Simulation summary

r2SCAN+rVV10 predicts that F2 on clean monoclinic HfO2(-111) (coverage 0.76 per nm², reacted: split into 2 × F (on Hf), 1 F-F bond opened) has a total Bader charge of the atoms originally in the adsorbate of -1.54 e and an adsorption-induced change in vacuum level, ΔE_vac of 0.27 eV.
r2SCAN+rVV10 predicts that HF adsorbate on monoclinic ZrO2(001) bearing 7.5 bridging F per nm² from fluorination (coverage 0.93 per nm², reacted: split into F (on Zr) and H (on O), 1 F-H bond opened) has a total Bader charge of the atoms originally in the adsorbate of -0.08 e and an adsorption-induced change in vacuum level, ΔE_vac of 0.05 eV.